First-principles data

| crystal | space group | theory | electronic permittivity | ionic permittivity | refractive index | birefringence | reflectance below the gap | electronic polarisability [Å³ per formula unit] |
|---|---|---|---|---|---|---|---|---|
| PdSiTe₃ | C2/m | r2SCAN and r2SCAN+rVV10 | 11.3 | 0.67 | 3.36 | 0.838 | 0.293 | 27.5 |